Computed values

[ωB97X-D3(BJ)] complex of In(CH3)F2 with In(CH3)2F formed when InF3 and In(CH3)3 exchange ligands in the gas phase, singlet state: r(In–F) for the bond made in the reaction = 2.19 Å, Mayer bond order of the new In–F bond made by the reaction = 0.32